DFT results

Ag2RhO2(AsO4) (P-1, No. 2)
functional: r²SCAN
calculated direct band gap: 0.44 eV

lithium beryllium bromide LiBeBr3 (Cmc2_1, No. 36)
functional: PBE
average volume per atom: 26.7 Å³/atom